Formula	Space group	Theory	Energy relative to wurtzite [meV/atom]
rock-salt gallium nitride	Fm-3m	r2SCAN	474.8
zinc-blende beryllium sulfide	-	rVV10	-8.27